Computed values

Calculations on Ag₂LiPS₄ (space group I222) with HSE06 yield a calculated VBM–CBM gap of 1.56 eV.